Computed values

compound & symmetry & theory & density of electronic states g(E) within roughly 0.2 eV on either side of the Fermi level [states/eV per atom] \\
\hline
Sc$_{3}$TiSn$_{2}$N$_{2}$ & P3m1 & LDA & 0.402 \\